According to r2SCAN, CuCNS (P63mc) has an optical transition energy (median) of 5.503 eV.
At the HSE06 level, PbS3Se2Zn4 (I4mm) (remark: doubtful: it includes the strain energy of another functional's geometry) shows a formation energy of -0.5 eV atom⁻¹.